We ran r2SCAN on P on N's site in Al7BN8 (Cm) (an ordered alloy, on the 2a site with 1 B + 3 Al neighbours at a mean 1.83 Å) (remark: this charge state isn't settled) and found that its r_min(P–B), charge state q = -2 is 1.94 Å and its P displacement from the ideal lattice site, charge state -2 is 0.04 Å.